scalar-relativistic PBE0 run on isolated Si⁰–Hf⁰ atom pair, lowest electronic state found, relative to the separate atoms (remark: not checked against measurements) finished: pair potential V(r) at r = 0.25 Å = 9477.8 eV, pair potential V(r) at r = 0.3 Å = 6003.7 eV, pair potential V(r) at r = 0.35 Å = 4002.7 eV, pair potential V(r) at r = 0.4 Å = 2781.2 eV, pair potential V(r) at r = 0.45 Å = 1983.6 eV, pair potential V(r) at r = 0.5 Å = 1434.3 eV
BEEF-vdW on rev-vdW-DF2 geometries run on pristine (-111) facet of monoclinic-phase HfO2, ordered monolayer of the phosphonic acid C6H7O3P (R-PO(OH)2 → RPO3H* + H*, R = phenyl, H* on a surface anion), 2.29 molecules per nm², 1 per cell (remark: this kind of calculation missed its lab check; such changes were mostly too negative; protons moved, so the layer isn't quite the equation's product) finished: coating-induced vacuum level shift without band bending = -1.30 eV
RPBE ΔSCF on r2SCAN+rVV10 geometries run on bare TiN(100), F atom (in C4F5; bonded to C; one of 4 alike) of reacted hexafluorobutadiene (split into C4F5 (on Ti) and F (on Ti)), coverage 0.86 per nm² (remark: not checked against measurements; other products may be lower; the hole is probably overscreened in this small cell; a charge-transfer final state, so the main line may lie higher) finished: F 1s binding energy shift relative to F bonded to C in gas-phase C4F6 (1.31 Å from its heavy neighbor), with the adsorbate-free surface's work function added = -3.42 eV
transition-state theory on r2SCAN+rVV10 run on amorphous Ta2O5 with 4.7 OH per nm², reaction O-H* + MoCl5 → O-MoCl4* + HCl at a full inhibitor layer of acetylacetone (enol) (bound by Hacac + OH* → C5H7O2* + H2O; 3.1 per nm²), 1.27 nm² cell, gas at 10 Pa (remark: not checked against measurements; one patch of a glass that a learned potential made; the slab has a lower form; with estimated vibrations) finished: log10 of the frequency factor for reaction of the adsorbed molecule in s⁻¹ at 400 °C = 12.7, log10 of the rate constant from the adsorbed state in s⁻¹ at 400 °C = 3.5
HSE06 run on Ge on Se's site in free-standing monolayer 2H-WSe2 (remark: not checked against measurements) finished: formation energy when neutral (from diamond-structure Ge and solid Se) = 3.35 eV
r2SCAN on r2SCAN+rVV10 geometries run on hydrogenated a-SiCN containing 39 atom % H (Si36N22C28H54 supercell), reaction Si-N + H2S → Si-SH + H-N of one molecule with one Si-N bond, at one 1.75 Å bond picked as typical, with the attacked Si bonded to 1 N and 3 C, and the leaving N to 3 Si at angles of 119° and 143° to the bond (remark: barely checked against measurements; the glass is a bond-switching model; probably about 0.2 eV too low, to judge by coupled cluster on molecules) finished: saddle-point energy (isolated molecule + pristine glass taken as zero) = 2.34 eV, activation energy relative to the molecule's lowest-energy state next to the bond = 2.23 eV
PBE0-D3(BJ) run on the gas-phase reaction MgCp(SiH3) → MgCp + SiH3 (remark: not checked against measurements) finished: BDE at 298 K = 249.5 kJ mol⁻¹, entropy of reaction at 298 K and 1 bar = 153 J/(mol K)
r2SCAN run on amorphous gallium zinc oxide with an atomic Ga:Zn ratio of 1:1, O atom (bonded to 1 Ga and 3 Zn; 2.82 Å from the defect) at interstitial H (charge -1; as H on metal; nearest metals Ga at 1.6 Å, Zn at 2.4 Å, Ga at 3.0 Å, Ga at 3.2 Å and Zn at 3.3 Å) (remark: not checked against measurements; a learned potential made the glass; usually not the lowest form at this charge; without the cell's charged background, about 0.2 eV higher per unit of positive charge; with the core hole its sign may differ) finished: O 1s binding energy shift in the initial-state approximation, relative to the O mean in the pristine film = 0.36 eV, initial-state O 1s core-level binding energy shift relative to the same atom in the defect-free structure = -0.03 eV
ωB97M-V/SMD//B3LYP-D4 with no outer waters run on [ZrCl2(OH)3(H2O)]- in aqueous media, octahedral, singlet finished: Zr partial atomic charge (IAO) = 1.53 e, average IAO charge per Cl ligand = -0.63 e, IAO charge per coordinated OH group (avg.) = -0.47 e, IAO charge on the water ligand = 0.16 e, IAO charge on the most positive H = 0.435 e
optB88-vdW//rev-vdW-DF2 run on CH2C(C)C(CH2)O(ads) → CH2CO(ads) + CH2CC(ads) on Ru(10-11) (remark: the same calculation in rev-vdW-DF2 missed its lab check) finished: E_a from the adsorbed reactant = 0.67 eV
LAK on r2SCAN geometries run on Ge-doped GaAs (F-43m, 3.4×10²⁰ cm⁻³, 1.56% of Ga sites substituted), periodic array of neutral dopants, at the undoped r2SCAN lattice, no spin-orbit coupling (remark: the same calculation in HSE06 missed its lab check; the Fermi level is uncertain; the sampled k-points may miss some valleys) finished: height of the Fermi level above the valence band top = 1.865 eV, optical band gap widening = 0.495 eV
rev-vdW-DF2//r2SCAN+rVV10 run on EtSH adsorbed on bare bixbyite Y2O3(111), coverage 0.52 per nm², reacted: split into C2H5S (on Y) and H (on O), 1 S-H bond opened (remark: not checked against measurements; other products may be lower) finished: reactive chemisorption energy, gas-phase reference (negative = exothermic) = -2.44 eV
rev-vdW-DF2 run on Si(100)-(2×1), with one H on each dimer atom, band of the N-C stretch of CH2 bonded to C and N (mixed with the N-C stretch of CH3 bonded to N; skeletal bend at Hf bonded to three N and Si; the higher in wavenumber of 2 such; 3 modes per cell) at the reacting site after the step Si-H* + Hf(NEtMe)4 → Si-Hf(NEtMe)3* + HNEtMe, 1.2 nm² cell (remark: not checked against measurements; the product may have lower forms) finished: integrated IR absorption intensity per cell, polarised along the surface normal = 17 km/mol
ωB97M-V//ωB97X-D3(BJ) run on the gas-phase dissociation WSCl⁺ → WCl + S⁺ (remark: not checked against measurements) finished: 0 K dissociation energy = 7.55 eV
PBEsol + non-self-consistent spin-orbit coupling on rescaled r2SCAN geometries run on AlMo3 (space group Pm-3n), suspended (100)-oriented film, 0.43 nm in thickness,, 3 atomic layers, both faces Al/Mo-terminated (remark: functionals differ widely on its moments) finished: N(E_F) = 1.24 states/(eV atom)
HSE06 on r2SCAN geometries run on amorphous 1:2:1 indium-gallium-zinc oxide, O atom (neighbours Ga at 1.81 Å (which has 4 O), Zn at 1.95 Å (4 O), In at 2.28 Å (4 O); 3.19 Å from the defect) at an O vacancy (charge 0; the missing O was bonded to 1 In and 2 Ga; nearest metals Ga at 1.4 Å, In at 1.7 Å, Ga at 2.9 Å, Zn at 3.3 Å and Ga at 3.4 Å) (remark: such values missed their lab check; a learned potential made the glass) finished: C_Q (e²qQ/h) of ¹⁷O = 4.89 MHz, quadrupolar asymmetry parameter η_Q = 0.40
PBEsol ΔSCF on r2SCAN+rVV10 geometries run on clean Cu(100), Cl atom (bonded to 4 Cu of the surface) of reacted MoO2Cl2 (split into ClMoO2 (on Cu) and Cl (on Cu)), coverage 0.99 per nm² (remark: not checked against measurements; other products may be lower) finished: Cl 2p3/2 core-level shift (CLS) from Cl bound to Mo in gas-phase MoO2Cl2 after conversion to the vacuum scale by adding the adsorbate-free surface's work function = -3.11 eV
rev-vdW-DF2//r2SCAN+rVV10 run on amorphous Si3N4 with 4.3 NH2 and 4.3 NH per nm², reaction [C4H10N]H* + RuO4 → [C4H10N]ORuO2(OH)* at a full inhibitor layer of butylamine (bound by BuNH2 → C4H11N*; 1.7 per nm²), less one molecule per cell,, 1.16 nm² cell (remark: not checked against measurements; a higher saddle may lie on the way; a lower path may exist; an unconfirmed saddle; its edge-sharing tetrahedra may be unusually reactive; one patch of a glass that a learned potential made; the slab has a lower form) finished: energy of the transition state with respect to the separated reactants = 0.16 eV
PBEsol on r2SCAN+rVV10 geometries run on Sc/Ta-substituted SrTiO3 in the perovskite structure (1 Ti-site Sc and 1 Ti-site Ta per 8 f.u.), lowest arrangement found, stress-free, space group P1, pseudocubic axes a ≤ b ≤ c (remark: not checked against measurements; functionals give different space groups) finished: average Born effective charge of Ta along the a axis = 7.95 e, mean Born charge of tantalum in the b direction = 7.95 e, average dynamical effective charge of tantalum in the c direction = 6.82 e, average Born effective charge of Sc along the a axis = 5.16 e, mean Born charge of scandium in the b direction = 5.16 e, average dynamical effective charge of scandium in the c direction = 4.78 e
HSE06 run on m-HfO2(001) on a-SiO2, Hf atom (bonded to 6 O at 1.88 to 2.73 Å; 2.6 Å from the defect's centre; 0.7 Å into the monoclinic HfO2 from the interface) at an O vacancy (charge +2; 2.6 Å into the monoclinic HfO2 from the interface) in a stack (remark: one small model of the interface) finished: IAO atomic charge of hafnium in the electronic ground state = 1.59 e
r2SCAN+rVV10 run on hexafluorobutadiene adsorbed on bare W(110), coverage 0.88 per nm², intact (remark: at best metastable, as a reacted form is lower in r2SCAN+rVV10) finished: adsorbate charge state from Bader charge analysis (net charge, electron gain negative) = -1.78 e, ΔWF on adsorption = 0.36 eV
ωB97X-D3(BJ) run on gaseous Ru(CO)4(NMe3)⁺, doublet, cation of: tetracarbonyl(trimethylamine)ruthenium finished: zero-point vibrational energy (ZPVE) = 4.315 eV
harmonic transition-state theory on RPBE//rev-vdW-DF2 run on decomposition of adsorbed SiH3OC(CH3)(CHC(CH3)(O)) to adsorbed SiH2OC(CH3)(CHC(CH3)(O)) and an adsorbed hydrogen atom on the silicon-terminated (011) surface of PtSi (indexed with b < a < c) finished: log10 k_b (s⁻¹ per site, unit coverages) at 300 °C = 3.0, log10 of the probability of reaction per surface impingement from the gas at 300 °C = -1.5
ωB97X-D3(BJ) run on gaseous MoO2(HCOO)I finished: dipole moment = 3.43 D
r2SCAN run on TiC (space group Fm-3m), slip by 1/2[1-10] on (110), under 3% compressive strain along the plane's normal, counting the work against that constant stress (remark: not checked against measurements) finished: unstable stacking-fault energy, relaxed only along the normal = 3066 mJ/m², fractional slip displacement at the energy maximum, relaxed only along the plane normal = 0.5, theoretical shear strength from the maximum slope of the γ-surface slip path, with relaxation only perpendicular to the slip plane = 33.57 GPa
HISS run on C dangling bond (backed by three C, a C on a Si site of the top layer) with added F near the interface of SiO2 on the polar faces of 4H-SiC (model 4), 1.1 Å into the 4H-SiC from interface 1, the Si face, (0001), of 4H-SiC against SiO2 (remark: one site in one model; the site was built around H, so may be tight; a lower structure may be missing; not checked against measurements) finished: energy released on binding a free F atom, with the defect in charge state 0 both before and after = 4.44 eV, F binding energy E_b (vs. free atom, positive = bound, E_F at the 4H-SiC VBM) = 2.78 eV, E_b vs. free F atom (E_F = E_v + E_g/2 in 4H-SiC, > 0 if bound) = 4.44 eV, F removal energy referenced to the free atom at E_F = E_v + E_g of 4H-SiC (positive if bound) = 4.44 eV
HSE06 on r2SCAN geometries run on amorphous 3:1:1 indium-gallium-zinc oxide, O atom (bonded to 1 In, 1 Ga and 1 Zn; 3.06 Å from the defect) at an O vacancy (charge +2; the missing O was bonded to 2 In and 2 Zn; nearest metals Zn at 2.2 Å, Zn at 2.7 Å, In at 2.9 Å, Ga at 3.1 Å and Ga at 3.1 Å) (remark: such values missed their lab check; a learned potential made the glass) finished: C_Q (e²qQ/h) of ¹⁷O = 4.92 MHz
r2SCAN run on amorphous 4:2:3 indium-gallium-zinc oxide, Zn atom (bonded to 4 O; 3.32 Å from the defect) at an O vacancy (charge +2; the missing O was bonded to 1 In, 1 Ga and 1 Zn; nearest metals Zn at 2.2 Å, In at 2.2 Å, Ga at 2.3 Å, Zn at 3.3 Å and In at 3.4 Å) (remark: not checked against measurements; a learned potential made the glass; without the cell's charged background, about 0.2 eV higher per unit of positive charge; with the core hole its sign may differ) finished: Zn 1s binding energy shift in the initial-state approximation, relative to the Zn mean in the pristine film = 0.26 eV, initial-state Zn 1s core-level binding energy shift relative to the same atom in the defect-free structure = 0.08 eV
HSE06 ΔSCF on r2SCAN geometries run on amorphous indium gallium oxide with an atomic In:Ga ratio of 1:2, In atom (with a share of the trapped electrons; neighbours O at 2.02, 2.08 and 2.51 Å; nearest metal In at 2.72 Å; 2.62 Å from the defect) at an O vacancy holding one H (charge -1; as H on metal; the missing O was bonded to 2 In and 2 Ga; nearest metals Ga at 1.9 Å, Ga at 2.4 Å, In at 2.5 Å, In at 2.6 Å and In at 2.7 Å) (remark: not checked against measurements; a learned potential made the glass; metals trap two of the electrons, and in HSE06 such forms are almost never as stable as charge +1; without the cell's charged background, about 0.2 eV higher per unit of positive charge) finished: XPS chemical shift ΔE_b of the In 3d level relative to its mean in the defect-free film = -0.23 eV
r2SCAN-D4//ωB97X-D3(BJ) run on gas-phase dissociative electron attachment e⁻ + Mo(NtBu)2(NMe2)2 → Mo(NtBu)2(NMe2) + NMe2⁻ (remark: not checked against measurements) finished: reaction threshold energy from thermochemistry at 0 K = 2.66 eV
LDA on rescaled PBEsol geometries run on Al (space group Fm-3m), surface step with line direction [011] on the (100) plane, unreconstructed, one layer high, from the vicinal (3 -1 1) surface with terraces 4.3 Å wide (remark: the same calculation in r2SCAN+rVV10 missed its lab check; not converged with the slab's thickness or the k-mesh) finished: energy to form one repeat length of step edge = 129 meV, step energy per unit length = 45.7 meV/Å
PBEsol run on H interstitial in a TiN(001)/monoclinic HfO2(010)/TiN(001) stack, 3.1 Å inside the electrode from interface 1, 9.4×10¹³ per cm² (remark: one site in one model; not checked against measurements) finished: defect formation energy, E_F set by the metal electrode, μ from the total energy of the H2 molecule = 2.08 eV